DFT results

formula; symmetry; case; theory; formation enthalpy [eV]
Ge2SiN4; P21/m, monoclinic; neutral Si-on-Ge antisite defect (site 2 of 2), 28-atom supercell, referenced to the pure elements; SevenNet-0 (machine-learned potential); -2.4